Simulation summary

gas-phase reaction [Sr(NEt2)2]2 → 2 Sr(NEt2)2; a collision-limit estimate on PBE0-D3(BJ) (remark: not checked against measurements); common logarithm of an upper bound on the high-pressure-limit rate constant in s⁻¹ at 200 °C: -2.4; common logarithm of an upper bound on the high-pressure-limit rate constant in s⁻¹ at 300 °C: 1.9; common logarithm of an upper bound on the high-pressure-limit rate constant in s⁻¹ at 400 °C: 4.8
gas-phase reaction BH2(SMe) → BH2 + SMe; a collision-limit estimate on ωB97M(2)//PBE0-D3(BJ) (remark: not checked against measurements); common logarithm of an upper bound on the high-pressure-limit rate constant in s⁻¹ at 200 °C: -33.6; common logarithm of an upper bound on the high-pressure-limit rate constant in s⁻¹ at 300 °C: -24.5; common logarithm of an upper bound on the high-pressure-limit rate constant in s⁻¹ at 400 °C: -18.2
the gas-phase reaction Ru(mmp)2 → Ru(mmp) + mmp, mmp: 1-methoxy-2-methyl-2-propoxo; a collision-limit estimate on PBE0-D3(BJ) (remark: not checked against measurements); common logarithm of an upper bound on the high-pressure-limit rate constant in s⁻¹ at 200 °C: -24.4; common logarithm of an upper bound on the high-pressure-limit rate constant in s⁻¹ at 300 °C: -16.3; common logarithm of an upper bound on the high-pressure-limit rate constant in s⁻¹ at 400 °C: -10.6
gas-phase reaction Sn(NMe2)2(OiPr)2 → Sn(NMe2)2(OiPr) + OiPr; a collision-limit estimate on ωB97M(2)//PBE0-D3(BJ) (remark: not checked against measurements); common logarithm of an upper bound on the high-pressure-limit rate constant in s⁻¹ at 200 °C: -15.6; common logarithm of an upper bound on the high-pressure-limit rate constant in s⁻¹ at 300 °C: -9.3; common logarithm of an upper bound on the high-pressure-limit rate constant in s⁻¹ at 400 °C: -4.8